crystal & symmetry & theory & ΔHf [eV/atom] \\
\hline
LuPt2Si2 & I4/mmm, No. 139 & DFT-r2SCAN & -1.02 \\
LiNb2CS2 & P-3m1 & DFT-r2SCAN & -1.19 \\